First-principles data

Crystal & Symmetry & Functional & Result \\
\hline
MnTi2NbO8 & Cmmm & r2SCAN+U & number of 3d electrons per manganese atom in filled states 4.9; barycentre of the filled part of the Mn 3d band referenced to the valence band edge Ev -3.83 eV; number of 3d electrons per titanium atom in filled states 1.8; barycentre of the filled part of the Ti 3d band referenced to the valence band edge Ev -4.07 eV; number of 4d electrons per niobium atom in filled states 2.4; barycentre of the filled part of the Nb 4d band referenced to the valence band edge Ev -4.84 eV \\
Tm2MgGe2 & P4/mbm & r2SCAN & number of 5d electrons per thulium atom in filled states 2.3; centroid of the occupied Tm 5d PDOS (EF = 0) -2.33 eV; number of 4s electrons per germanium atom in filled states 1.3; centroid of the occupied Ge 4s PDOS (EF = 0) -8.99 eV; number of 4p electrons per germanium atom in filled states 3.3; centroid of the occupied Ge 4p PDOS (EF = 0) -2.86 eV \\
Zr4SiTe2 & I4/mcm & r2SCAN & number of 5p electrons per tellurium atom in filled states 4.4; centroid of the occupied Te 5p PDOS (EF = 0) -4.25 eV \\
CoPtSi4 & R-3m & r2SCAN & number of 3d electrons per cobalt atom in filled states 8.1; centroid of the occupied Co 3d PDOS (EF = 0) -2.63 eV; number of 5d electrons per platinum atom in filled states 8.9; centroid of the occupied Pt 5d PDOS (EF = 0) -5.35 eV; number of 3p electrons per silicon atom in filled states 2.7; centroid of the occupied Si 3p PDOS (EF = 0) -4.89 eV \\
Sc12Mn5C15 & P-62m & r2SCAN & number of 3d electrons per scandium atom in filled states 1.7; centroid of the occupied Sc 3d PDOS (EF = 0) -2.81 eV; number of 3d electrons per manganese atom in filled states 5.7; centroid of the occupied Mn 3d PDOS (EF = 0) -2.64 eV; number of 2p electrons per carbon atom in filled states 3.3; centroid of the occupied C 2p PDOS (EF = 0) -3.72 eV \\
Cs2Pb(SO4)2 & R-3m & r2SCAN & number of 5p electrons per cesium atom in filled states 5.9; barycentre of the filled part of the Cs 5p band referenced to the valence band edge Ev -6.15 eV; number of 6s electrons per lead atom in filled states 1.9; barycentre of the filled part of the Pb 6s band referenced to the valence band edge Ev -5.27 eV; number of 6p electrons per lead atom in filled states 0.8; barycentre of the filled part of the Pb 6p band referenced to the valence band edge Ev -3.89 eV \\
NiAu2Sn4 & R-3m & r2SCAN & number of 5p electrons per tin atom in filled states 2.6; centroid of the occupied Sn 5p PDOS (EF = 0) -3.68 eV \\
MnPdPt2 & I4/mmm & r2SCAN & number of 3d electrons per manganese atom in filled states 5.4; centroid of the occupied Mn 3d PDOS (EF = 0) -3.01 eV; number of 4d electrons per palladium atom in filled states 9.3; centroid of the occupied Pd 4d PDOS (EF = 0) -2.95 eV; number of 5d electrons per platinum atom in filled states 9.1; centroid of the occupied Pt 5d PDOS (EF = 0) -3.16 eV \\
Rb3Y2CrSe6 & C2/m & r2SCAN+rVV10 & number of 4p electrons per rubidium atom in filled states 6.0; barycentre of the filled part of the Rb 4p band referenced to the valence band edge Ev -10.87 eV; number of 4d electrons per yttrium atom in filled states 1.7; number of 3d electrons per chromium atom in filled states 4.6; barycentre of the filled part of the Cr 3d band referenced to the valence band edge Ev -1.76 eV; number of 4p electrons per selenium atom in filled states 4.9 \\
Sr2Pd2Sn3 & C2/m & r2SCAN & number of 4d electrons per palladium atom in filled states 9.4; centroid of the occupied Pd 4d PDOS (EF = 0) -3.40 eV; number of 5s electrons per tin atom in filled states 1.5; centroid of the occupied Sn 5s PDOS (EF = 0) -7.53 eV; number of 5p electrons per tin atom in filled states 3.0; centroid of the occupied Sn 5p PDOS (EF = 0) -2.84 eV \\
La3Al5O12 & Ia-3d & r2SCAN & number of 2p electrons per oxygen atom in filled states 5.0; barycentre of the filled part of the O 2p band referenced to the valence band edge Ev -2.03 eV \\
SrIrF6 & R-3 & r2SCAN & number of 5d electrons per iridium atom in filled states 6.4; barycentre of the filled part of the Ir 5d band referenced to the valence band edge Ev -3.28 eV; number of 2p electrons per fluorine atom in filled states 5.6; barycentre of the filled part of the F 2p band referenced to the valence band edge Ev -4.55 eV \\
C12H8Cl2FeN4 & P2_1/c & r2SCAN+rVV10 & number of 3d electrons per iron atom in filled states 6.2; barycentre of the filled part of the Fe 3d band referenced to the valence band edge Ev -3.34 eV; number of 2p electrons per carbon atom in filled states 2.4; barycentre of the filled part of the C 2p band referenced to the valence band edge Ev -6.45 eV; number of 2p electrons per nitrogen atom in filled states 3.4; barycentre of the filled part of the N 2p band referenced to the valence band edge Ev -5.32 eV \\
NbCo5 & F-43m & r2SCAN & number of 4d electrons per niobium atom in filled states 4.5; centroid of the occupied Nb 4d PDOS (EF = 0) -3.06 eV; number of 3d electrons per cobalt atom in filled states 7.7; centroid of the occupied Co 3d PDOS (EF = 0) -2.98 eV \\
La3YRu2 & C2/m & r2SCAN & number of 4d electrons per ruthenium atom in filled states 7.4; centroid of the occupied Ru 4d PDOS (EF = 0) -1.92 eV \\
HgGa2Br8 & C2/m & r2SCAN+rVV10 & number of 5d electrons per mercury atom in filled states 10; barycentre of the filled part of the Hg 5d band referenced to the valence band edge Ev -5.58 eV; number of 4s electrons per gallium atom in filled states 1.0; barycentre of the filled part of the Ga 4s band referenced to the valence band edge Ev -7.16 eV; number of 4p electrons per gallium atom in filled states 1.6; number of 4p electrons per bromine atom in filled states 5.3 \\
Sc4Ag2GaAl & R-3m & r2SCAN & number of 4p electrons per gallium atom in filled states 3.0; centroid of the occupied Ga 4p PDOS (EF = 0) -2.05 eV; number of 3p electrons per aluminum atom in filled states 2.9; centroid of the occupied Al 3p PDOS (EF = 0) -2.14 eV \\
Rb2IrBrCl5 & I4mm & r2SCAN+rVV10 & number of 4p electrons per rubidium atom in filled states 6.0; centroid of the occupied Rb 4p PDOS (EF = 0) -9.40 eV; number of 5d electrons per iridium atom in filled states 7.1; centroid of the occupied Ir 5d PDOS (EF = 0) -2.98 eV; number of 4p electrons per bromine atom in filled states 5.3; centroid of the occupied Br 4p PDOS (EF = 0) -2.13 eV \\
RuPdAl2 & Fm-3m & r2SCAN & number of 4d electrons per ruthenium atom in filled states 7.8; centroid of the occupied Ru 4d PDOS (EF = 0) -2.76 eV; number of 4d electrons per palladium atom in filled states 9.3; centroid of the occupied Pd 4d PDOS (EF = 0) -4.78 eV; number of 3p electrons per aluminum atom in filled states 2.0; centroid of the occupied Al 3p PDOS (EF = 0) -4.72 eV \\
CsC6HO4Cl2·2H2O & P2_1/c & r2SCAN+rVV10 & number of 5p electrons per cesium atom in filled states 6.0; barycentre of the filled part of the Cs 5p band referenced to the valence band edge Ev -6.78 eV; number of 1s electrons per hydrogen atom in filled states 0.4; barycentre of the filled part of the H 1s band referenced to the valence band edge Ev -8.06 eV; number of 2p electrons per carbon atom in filled states 2.2; barycentre of the filled part of the C 2p band referenced to the valence band edge Ev -5.95 eV \\
Nb12Zn3Sn & Pmmm & r2SCAN & number of 5p electrons per tin atom in filled states 2.8; centroid of the occupied Sn 5p PDOS (EF = 0) -3.37 eV \\
Hf2Pd2GaBi & I-42d & r2SCAN & number of 4p electrons per gallium atom in filled states 2.6; barycentre of the filled part of the Ga 4p band referenced to the valence band edge Ev -2.18 eV; number of 6s electrons per bismuth atom in filled states 1.6; barycentre of the filled part of the Bi 6s band referenced to the valence band edge Ev -11.89 eV; number of 6p electrons per bismuth atom in filled states 3.6; barycentre of the filled part of the Bi 6p band referenced to the valence band edge Ev -3.57 eV \\
Pd8Cu2In & C2/m & r2SCAN & number of 4d electrons per palladium atom in filled states 9.4; centroid of the occupied Pd 4d PDOS (EF = 0) -2.50 eV; number of 3d electrons per copper atom in filled states 9.8; centroid of the occupied Cu 3d PDOS (EF = 0) -1.98 eV; number of 5s electrons per indium atom in filled states 1.1; centroid of the occupied In 5s PDOS (EF = 0) -6.37 eV \\
HfRhPdPt & Pmmm & r2SCAN & number of 5d electrons per hafnium atom in filled states 2.8; centroid of the occupied Hf 5d PDOS (EF = 0) -3.22 eV; number of 4d electrons per rhodium atom in filled states 8.3; centroid of the occupied Rh 4d PDOS (EF = 0) -2.34 eV; number of 4d electrons per palladium atom in filled states 9.2; centroid of the occupied Pd 4d PDOS (EF = 0) -3.37 eV \\
VMo2S4 & C2/c & r2SCAN & number of 3d electrons per vanadium atom in filled states 3.8; barycentre of the filled part of the V 3d band referenced to the valence band edge Ev -1.93 eV; number of 4d electrons per molybdenum atom in filled states 5.2; barycentre of the filled part of the Mo 4d band referenced to the valence band edge Ev -3.55 eV; number of 3p electrons per sulfur atom in filled states 4.5; barycentre of the filled part of the S 3p band referenced to the valence band edge Ev -4.74 eV \\
Cs2Al2Si3S10 & Fdd2 & r2SCAN+rVV10 & number of 5p electrons per cesium atom in filled states 6.0; barycentre of the filled part of the Cs 5p band referenced to the valence band edge Ev -7.07 eV; number of 3p electrons per aluminum atom in filled states 1.6; number of 3p electrons per silicon atom in filled states 2.2; number of 3p electrons per sulfur atom in filled states 4.7; barycentre of the filled part of the S 3p band referenced to the valence band edge Ev -2.05 eV \\
Rh3Zn2Ga & P-3m1 & r2SCAN & number of 4p electrons per gallium atom in filled states 2.3; centroid of the occupied Ga 4p PDOS (EF = 0) -3.89 eV \\
KAgTeF6 & P3 & r2SCAN & number of 5p electrons per tellurium atom in filled states 1.5; barycentre of the filled part of the Te 5p band referenced to the valence band edge Ev -5.67 eV; number of 2p electrons per fluorine atom in filled states 5.6; barycentre of the filled part of the F 2p band referenced to the valence band edge Ev -3.63 eV \\
Cu2GaAlO4 & P-3m1 & r2SCAN & number of 3p electrons per aluminum atom in filled states 0.7; barycentre of the filled part of the Al 3p band referenced to the valence band edge Ev -5.87 eV; number of 2p electrons per oxygen atom in filled states 5.1; barycentre of the filled part of the O 2p band referenced to the valence band edge Ev -5.01 eV \\
BaYZn3CoO7 & Cmc2_1 & r2SCAN+U & number of 5p electrons per barium atom in filled states 5.9; barycentre of the filled part of the Ba 5p band referenced to the valence band edge Ev -11.74 eV; number of 4d electrons per yttrium atom in filled states 1.2; barycentre of the filled part of the Y 4d band referenced to the valence band edge Ev -2.99 eV; number of 3d electrons per zinc atom in filled states 9.9; barycentre of the filled part of the Zn 3d band referenced to the valence band edge Ev -4.60 eV \\
Y2Pt3AlSi4 & P-4m2 & r2SCAN & number of 4d electrons per yttrium atom in filled states 2.2; centroid of the occupied Y 4d PDOS (EF = 0) -3.01 eV; number of 5d electrons per platinum atom in filled states 8.9; centroid of the occupied Pt 5d PDOS (EF = 0) -4.73 eV; number of 3p electrons per aluminum atom in filled states 2.2; centroid of the occupied Al 3p PDOS (EF = 0) -4.94 eV \\
Ca8Pd5Pt & I-4 & r2SCAN & number of 4d electrons per palladium atom in filled states 9.7; centroid of the occupied Pd 4d PDOS (EF = 0) -2.81 eV; number of 5d electrons per platinum atom in filled states 9.6; centroid of the occupied Pt 5d PDOS (EF = 0) -2.93 eV \\